DFT results

Compound & Symmetry & Case & Functional & Remark & Result \\
\hline
Al2Zr5Sb & Fmmm & Bi atom occupying a Sb lattice site (BiSb), sublattice concentration 1/4 & HSE06 hybrid DFT & doubtful: it includes the strain energy of another functional's geometry & substitution energy 0.9 eV \\
VZnScO4 & Imma & S atom occupying an O lattice site (S_O) (next to 2 Sc, 1 V and 1 Zn), sublattice concentration 1/16 & r2SCAN+D3(BJ)-ATM & doubtful: the cells may differ in a second way, such as a distortion that only some of them made, so their differences needn't come from the stated change & electronic density of states near the Fermi level (within about 0.4 eV) 0.105 states/eV per atom \\
Al2Pd2La & P4/nmm & neutral Pd-on-Al antisite (PdAl) (4-fold site), 30 atoms per supercell & HSE06 hybrid DFT & - & electronic density of states near the Fermi level (within about 0.4 eV) 0.558 states/eV per atom \\
γ-gallium(II) selenide & R3m & Ti atom occupying a Se lattice site (TiSe) (site 1 of 2), sublattice concentration 1/14 & rVV10 & - & substitution energy 2.9 eV \\
KNaEuNbO5 & P4/nmm & - & DFT (PBEsol) & - & largest on-site spin moment 6.087 μ_B \\
Bi3Ca4Ba2F2 & I4/mmm & neutral Bi vacancy (VBi) (8-fold site), 33 atoms per supercell & DFT (PBEsol) & - & electronic density of states near the Fermi level (within about 0.4 eV) 0.626 states/eV per atom \\
γ-nickel & - & Ta substitutional (TaNi), sublattice concentration 1/27 & MGGAC & - & electronic density of states near the Fermi level (within about 0.4 eV) 1.043 states/eV per atom; degree of spin polarisation around E_F -69.94 %; cell spin magnetic moment 16.55 μ_B; largest on-site spin moment 0.821 μ_B \\
Ta3Mo2 & R-3m & Ti substituting for Ta (next to 7 Mo and 7 Ta), 1 in 21 & r2SCAN meta-GGA & - & substitution energy 0.2 eV \\
GaNi2La & P6_3/mmc & - & PET-OMat-S (machine-learned potential) & - & bulk modulus 81 GPa \\
ZrHf3S7Se & P3m1 & Sn atom occupying a Hf lattice site (SnHf) (site 2 of 3), sublattice concentration 1/12 & rVV10 & - & substitution energy 3.7 eV \\
Hf2NbGe & P4/mmm & neutral Ge-on-Hf antisite, 32-atom cell & r2SCAN meta-GGA & - & average outward movement of the atoms coordinating the defect site 0.009 Å; maximum displacement of a host atom from its unrelaxed position 0.201 Å \\
(010) Au2KRb surface & Amm2 & 9.3 Å thick layer & DFT (PBEsol) & doubtful: the cells may differ in a second way, such as a distortion that only some of them made, so their differences needn't come from the stated change & E_vac − E_F 2.3 eV \\
YAlO3 & Pnma & Ga substituting for Al, 1 in 8 & HSE06 hybrid DFT & - & calculated width of the largest electronic gap close to E_F 7.426 eV; calculated energy gap between occupied and unoccupied states 7.426 eV \\
Sc2Sr2BaO6 & I4/mmm & Mg atom occupying a Sr lattice site (MgSr), sublattice concentration 1/6 & HSE06 hybrid DFT & doubtful: it includes the strain energy of another functional's geometry & substitution energy 1.8 eV \\
(110) Ba2CdAsBi surface & Cmc2_1 & 18.3 Å thick layer & DFT-LDA & doubtful: it includes the strain energy of another functional's geometry & surface energy per unit area 0.8 J/m^2 \\
(100) AlZnZr2 surface & I4/mmm & 10.7 Å thick layer & HSE06 hybrid DFT & - & E_vac − E_F 3.9 eV \\
bismuth tantalate & P-1 & Nb atom occupying a Bi lattice site (NbBi) (site 1 of 2), sublattice concentration 1/4 & r2SCAN+rVV10 & - & cell spin magnetic moment 2 μ_B \\
Sn3Ge2Si2 & P1 & neutral Ge-on-Sn antisite (next to 3 Ge and 1 Sn), 28-atom cell, from the pure elements & PET-MAD-S 1.6 (machine-learned potential) & - & E_f 0.0 eV \\
W6SeS3 & Amm2 & - & PET-OMat-S (machine-learned potential) & doubtful: it includes the strain energy of another functional's geometry & ΔH_mix relative to W3S2 (I4/mmm) and W3Se2 (I4/mmm) 0.673 meV/atom \\
MgBaSeSO8 & R3 & - & HSE06 hybrid DFT & - & m_h* (harmonic average over directions) 2.831 m_0; ΔH_mix relative to BaMgS2O8 (R-3) and BaMgSe2O8 (R-3) 4.360 meV/atom \\
Cu2Ni7 & P-31m & - & HSE06 hybrid DFT & - & magnetic moment per atom 0.6 μ_B/atom \\
MgMoPt6 & P4/mmm & neutral Pt vacancy (next to 4 Mo and 8 Pt), 32-atom cell & r2SCAN meta-GGA & - & electronic density of states near the Fermi level (within about 0.4 eV) 0.633 states/eV per atom \\
Al7GaP3As5 & Pm & Cd atom occupying an Al lattice site (CdAl) (site 6 of 7), sublattice concentration 1/14 & DFT (PBEsol) & - & substitution energy 1.6 eV \\
(001) orthorhombic AlPdY surface & - & 11.5 Å thick layer & HSE06 hybrid DFT & - & E_vac − E_F 3.2 eV \\